Computed values

## AlNbTe4 [I222], +2.25% shear strain between [010] and [001]
optB88-vdW results
computed E_gap: 0.46 eV

## AuGaSSe [R3m, No. 160]
GGA-PBE results
E_f: -0.15 eV atom⁻¹

## ordered AlP0.5Sb0.5 [P3m1, No. 156]
DFT-LDA results
remark: doubtful: the gap is so narrow that the bands may be crossed or inverted
computed smallest direct gap: 0.127 eV

## InS, sheet, on the lattice of InSe
GGA-PBE results
lowest optical-branch frequency at the BZ center (negative for an imaginary mode): 42.12 cm^-1

## CMoSiW [P3m1, No. 156]
GGA-PBEsol results
E_f: -0.11 eV atom⁻¹

## LaPt2Si [R-3m, No. 166]
GGA-PBE results
atomic volume: 20.7 Å^3/atom

## Mg2PtZn [P4/mmm, No. 123], on the lattice of Li2PtZn
GGA-PBEsol results
remark: doubtful
average Fermi velocity: 8.929 10⁵ m/s

## O2SnZn [Pm, No. 6]
PBE+D3(BJ) results
average Zn-site bond length (4 nearest neighbors): 2.065 Å

## Ag3Ni3Sn2 [Pm, No. 6]
GGA-PBE results
electronic DOS in a window of about ±0.2 eV centered on the Fermi energy: 0.536 states/eV per atom

## ordered Ge0.75Si0.25 [P-6m2, No. 187], +3% uniaxial strain along [0001], other dimensions held
GFN1-xTB (tight binding) results
remark: without LO-TO splitting
highest phonon wavenumber at q = 0 (without LO–TO splitting): 313 cm^-1

## CuNi [P-6m2, No. 187]
GGA-PBE results
E_f: 0.03 eV atom⁻¹

## cubic ClCsO4, +0.8% biaxial strain in the (001) plane
PET-MAD-S 1.6 (machine-learned potential) results
remark: without LO-TO splitting
highest phonon wavenumber at q = 0 (without LO–TO splitting): 1079 cm^-1

## Al2Ni3Ti [P-3m1, No. 164]
r²SCAN results
electronic DOS in a window of about ±0.2 eV centered on the Fermi energy: 0.340 states/eV per atom

## HfSi4Ta3 [Pmm2, No. 25]
GGA-PBE results
electronic DOS in a window of about ±0.2 eV centered on the Fermi energy: 0.408 states/eV per atom

## GaN3Y2 [P3m1, No. 156]
PET-OMAD-S (machine-learned potential) results
E_f: -1.11 eV atom⁻¹

## GeNi4O8Ti [F-43m, No. 216]
DFT-LDA results
remark: not the ground state
largest on-site spin moment: 1.493 μB

## B2Ba2HgO6 [R-3m, No. 166]
GGA-PBEsol results
lattice parameter along the a axis: 5.447 Å
c-axis length: 17.86 Å
crystal density: 6.433 g/cm³
mean distance to the closest neighbouring atom: 1.731 Å

## AlIn2O6Sc [Cm, No. 8], -2% uniaxial strain along [100]
GGA-PBE results
lattice parameter along the a axis: 11.49 Å
unit-cell edge length b: 3.187 Å
c-axis length: 6.859 Å
crystal density: 5.425 g/cm³
mean distance to the closest neighbouring atom: 1.993 Å
shortest center-to-vertex distance in the Al coordination polyhedron: 1.819 Å

## tetragonal CsAuI3 [I4/mmm], +2.4% biaxial strain in the (100) plane, other dimensions held
HSE06@PBE results
computed smallest direct gap: 1.363 eV
expt.: unstrained CsAuI3 (I4/mmm): band gap = 1.31 eV

## CrS2Se2W [P3m1, No. 156], -3% biaxial strain in the (0001) plane, other dimensions held
PET-MAD-S 1.6+D3(BJ) (machine-learned potential) results
remark: without LO-TO splitting
highest phonon wavenumber at q = 0 (without LO–TO splitting): 469 cm^-1

## Al2O6SrTi [Imm2, No. 44], -2% biaxial strain in the (010) plane
rigid-ion Morse (force field) results
atomic volume: 10.2 Å^3/atom

## Fe2Mn [P-3m1, No. 164], -3% biaxial strain in the (0001) plane
GGA-PBEsol results
remark: doubtful
ΔE vs. the undeformed cell: 33.84 meV atom⁻¹

## Cr2V3O9 [Cc]
PBE+U results
net magnetic moment μ: 0.64 μ_B/atom

## AuCl2CuO4, ultrathin sheet
GGA-PBEsol results
remark: doubtful
harmonic mean of the directional hole effective masses: 6.382 m_0